Computed values

harmonic transition-state theory on rev-vdW-DF2 run on CH3* → CH2* + H* on Mo(110) (remark: this method missed its lab check on barriers) finished: base-10 logarithm of the forward reaction rate constant in s⁻¹ at 200 °C = 7.5, base-10 logarithm of the forward reaction rate constant in s⁻¹ at 300 °C = 8.5, base-10 logarithm of the forward reaction rate constant in s⁻¹ at 400 °C = 9.2, log10 of the site-normalized backward rate constant in s⁻¹ at unit coverages, 300 °C = 4.7
harmonic transition-state theory on optB88-vdW//rev-vdW-DF2 run on the reaction SiF3N(CH3)2* → N(CH3)2* + SiF3* on Si-terminated C54-TiSi2(111) (remark: the same calculation in rev-vdW-DF2 missed its lab check on barriers; the barrier may be too low, as DFT didn't follow the whole path; DFT didn't follow the whole path) finished: base-10 logarithm of the forward reaction rate constant in s⁻¹ at 200 °C = 5.1, base-10 logarithm of the forward reaction rate constant in s⁻¹ at 300 °C = 6.2, base-10 logarithm of the forward reaction rate constant in s⁻¹ at 400 °C = 7.0, log10 of the site-normalized backward rate constant in s⁻¹ at unit coverages, 300 °C = 4.9, log10 of the reactive sticking probability at 300 °C = -5.7
harmonic transition-state theory on rev-vdW-DF2 run on elementary step CCHCHCCHC* → CCHCHC* + CHC* on Ru(0001) at an O precoverage of 9.8 nm⁻², slab cell with a surface area of 1.02 nm² (remark: this method missed its lab check on clean surfaces' barriers; the layer rearranges into a higher form than its reference, and a lower one may exist; the barrier may be too low, as DFT didn't follow the whole path) finished: base-10 logarithm of the forward reaction rate constant in s⁻¹ at 200 °C = -2.4, base-10 logarithm of the forward reaction rate constant in s⁻¹ at 300 °C = 0.3, base-10 logarithm of the forward reaction rate constant in s⁻¹ at 400 °C = 2.3, log10 of the site-normalized backward rate constant in s⁻¹ at unit coverages, 300 °C = 3.0
harmonic transition-state theory on RPBE//rev-vdW-DF2 run on the reaction Rh(acac)(CO)2* + H* → Rh(CO)2* + Hacac* on Rh(211), Hacac: acetylacetone (enol), acac: acetylacetonate finished: base-10 logarithm of the per-site forward rate constant in s⁻¹ at 200 °C and unit coverages = 6.0, base-10 logarithm of the per-site forward rate constant in s⁻¹ at 300 °C and unit coverages = 7.2, base-10 logarithm of the per-site forward rate constant in s⁻¹ at 400 °C and unit coverages = 8.1, log10 of the site-normalized backward rate constant in s⁻¹ at unit coverages, 300 °C = 7.6